{"compound": "rhombohedral ordered Ge₀.₄Sn₀.₆", "space_group": "R3m", "method": "DFT-LDA", "remark": "without LO-TO splitting", "top zone-centre optical mode [cm-1]": 232}